Computed values

[PBEsol] Sn2ZrHfS8 [C2/m, No. 12]: frequency of the lowest Γ-point optical mode (negative values denote imaginary frequencies) = 15.04 1/cm, average κL at 300 K = 1.380 W/m·K, orientation-averaged phonon thermal conductivity at 300 K for isotopically pure material = 1.385 W/m·K